| compound | symmetry | method | result |
|---|---|---|---|
| La2Y3ScS9 | P3m1 | SevenNet-0+D3(BJ) (machine-learned potential) | c$_{44}$ 42.53 GPa; Voigt-Reuss-Hill Poisson ratio ν$_{VRH}$ 0.403; longitudinal wave velocity of the polycrystalline aggregate 4.590 km s⁻¹; polycrystalline transverse sound velocity 1.852 km s⁻¹; θ$_{D}$ from the mean sound velocity 219.3 K |
| Ti4CoHg | P4/mmm | MACE-MPA-0 (machine-learned potential) | atomic volume 16.4 A^3/atom |